Simulation summary

PBEsol on rescaled r2SCAN geometries gives N trapped at a vacancy of C in Ta2C in P-3m1 (N next to 6 Ta) (remark: not checked against measurements) a binding energy of interstitial N to the vacancy (positive if they attract, without zero-point energy) of 2.93 eV and a binding energy of interstitial N to the vacancy (positive if they attract, with zero-point energy from r2SCAN) of 2.93 eV.